Simulation summary

Calculations on Ge solute at the Σ5(210)[001] STGB in fcc Rh (area per solute atom of 0.81 nm²) with r2SCAN meta-GGA (remark: not checked against measurements; the host has moments that may be an artifact) yield a surface segregation energy from a substitutional site in bulk Rh, solute at its most stable site on either fracture surface (negative if bound) of -1.64 eV.